DFT (r2SCAN) gives HgZn2Te3 (Cc) a phonon thermal conductivity κ_ph in the direction where it is highest, from the Boltzmann equation with r2SCAN at 300 K of 1.97 W/(m K).
DFT (r2SCAN) gives Y₂SiTe (I4₁/amd, no. 141) (temperature: 300, grain: 50) (remark: without scattering by electrons; metallic, and in good metals electrons carry most of the heat; the lattice part leaves out scattering by electrons, so may be too high) a phonon thermal conductivity κ_ph in the direction where it is highest, from the Boltzmann equation with r2SCAN at 300 K of 12.77 W/(m K), a κ_L (avg., isotopically pure, 300 K, r2SCAN-BTE) of 11.75 W/(m K), a lattice thermal conductivity along the a axis at 300 K from the Boltzmann transport equation with r2SCAN of 12.77 W/(m K), a κ_L along b at 300 K (r2SCAN, phonon BTE) of 12.77 W/(m K) and a κ_ph ∥ c (300 K, BTE, r2SCAN) of 8.79 W/(m K).
r2SCAN+rVV10 gives ordered BeTe₀.₇₅Se₀.₂₅ (P4̄3m, no. 215) (temperature: 300) a phonon thermal conductivity κ_ph in the direction where it is highest, from the Boltzmann equation with r2SCAN at 300 K of 43.63 W/(m K), a κ_L (avg., isotopically pure, 300 K, r2SCAN-BTE) of 60.61 W/(m K), a Γ_4ph/Γ_total of heat-carrying phonons at 300 K (r2SCAN, BTE) of 6.0 %, a Λ at κ_cum/κ_L = 0.5 (r2SCAN phonon BTE, 300 K) of 142.2 nm, a lattice thermal conductivity along the a axis at 300 K from the Boltzmann transport equation with r2SCAN of 43.63 W/(m K) and a κ_L along b at 300 K (r2SCAN, phonon BTE) of 43.63 W/(m K).
r2SCAN+rVV10 predicts that CuInSiS₄ (I4̄, no. 82) has a phonon thermal conductivity κ_ph in the direction where it is highest, from the Boltzmann equation with r2SCAN at 300 K of 9.78 W/(m K).
DFT (r2SCAN) gives Ba2La2O5 (Cmce) a phonon thermal conductivity κ_ph in the direction where it is highest, from the Boltzmann equation with r2SCAN at 300 K of 1.94 W/(m K).
DFT (r2SCAN) gives Al₂GeS (I4̄2d, no. 122) a phonon thermal conductivity κ_ph in the direction where it is highest, from the Boltzmann equation with r2SCAN at 300 K of 17.46 W/(m K).
r2SCAN+rVV10 gives kermesite (Sb2OS2) (P-1) a phonon thermal conductivity κ_ph in the direction where it is highest, from the Boltzmann equation with r2SCAN at 300 K of 4.31 W/(m K).
DFT (r2SCAN) gives Ag₂MgSiSe₃S (Cm, no. 8) a phonon thermal conductivity κ_ph in the direction where it is highest, from the Boltzmann equation with r2SCAN at 300 K of 0.87 W/(m K).
r2SCAN+rVV10 predicts that CuCdAlTe₃ (I4̄2d, no. 122) (temperature: 300) has a phonon thermal conductivity κ_ph in the direction where it is highest, from the Boltzmann equation with r2SCAN at 300 K of 4.45 W/(m K), a κ_L (avg., isotopically pure, 300 K, r2SCAN-BTE) of 4.09 W/(m K), a Γ_4ph/Γ_total of heat-carrying phonons at 300 K (r2SCAN, BTE) of 18.6 %, a Λ at κ_cum/κ_L = 0.5 (r2SCAN phonon BTE, 300 K) of 136.3 nm, a lattice thermal conductivity along the a axis at 300 K from the Boltzmann transport equation with r2SCAN of 4.45 W/(m K) and a κ_L along b at 300 K (r2SCAN, phonon BTE) of 4.45 W/(m K).
r2SCAN+rVV10 predicts that CaCdZn₂Se₄ (I4̄2m, no. 121) has a phonon thermal conductivity κ_ph in the direction where it is highest, from the Boltzmann equation with r2SCAN at 300 K of 2.84 W/(m K).
DFT (r2SCAN) predicts that Sr6HfO8 (Fm-3m) has a phonon thermal conductivity κ_ph in the direction where it is highest, from the Boltzmann equation with r2SCAN at 300 K of 4.83 W/(m K).
r2SCAN+rVV10 gives chalcopyrite CuGaSe2 (I-42d) (temperature: 300) a phonon thermal conductivity κ_ph in the direction where it is highest, from the Boltzmann equation with r2SCAN at 300 K of 9.67 W/(m K), a κ_L (avg., isotopically pure, 300 K, r2SCAN-BTE) of 9.36 W/(m K), a Γ_4ph/Γ_total of heat-carrying phonons at 300 K (r2SCAN, BTE) of 15.8 %, a Λ at κ_cum/κ_L = 0.5 (r2SCAN phonon BTE, 300 K) of 327.1 nm, a lattice thermal conductivity along the a axis at 300 K from the Boltzmann transport equation with r2SCAN of 9.08 W/(m K) and a κ_L along b at 300 K (r2SCAN, phonon BTE) of 9.08 W/(m K).
DFT (r2SCAN) predicts that AlSiCN (P3m1, no. 156) has a phonon thermal conductivity κ_ph in the direction where it is highest, from the Boltzmann equation with r2SCAN at 300 K of 334.33 W/(m K) and a lattice thermal conductivity enhancement on isotopic purification at 300 K (r2SCAN) of 2.6 %.
DFT (r2SCAN) predicts that AgCuHgSiS4 (Pc) (temperature: 300) has a phonon thermal conductivity κ_ph in the direction where it is highest, from the Boltzmann equation with r2SCAN at 300 K of 0.71 W/(m K), a κ_L (avg., isotopically pure, 300 K, r2SCAN-BTE) of 0.64 W/(m K), a Γ_4ph/Γ_total of heat-carrying phonons at 300 K (r2SCAN, BTE) of 26.7 %, a Λ at κ_cum/κ_L = 0.5 (r2SCAN phonon BTE, 300 K) of 40.9 nm, a lattice thermal conductivity along the a axis at 300 K from the Boltzmann transport equation with r2SCAN of 0.71 W/(m K) and a κ_L along b at 300 K (r2SCAN, phonon BTE) of 0.52 W/(m K).
DFT (r2SCAN) gives KSn (I41/acd) a phonon thermal conductivity κ_ph in the direction where it is highest, from the Boltzmann equation with r2SCAN at 300 K of 0.40 W/(m K).
r2SCAN+rVV10 gives SbSiTe₃ (R3̄, no. 148) a phonon thermal conductivity κ_ph in the direction where it is highest, from the Boltzmann equation with r2SCAN at 300 K of 2.63 W/(m K).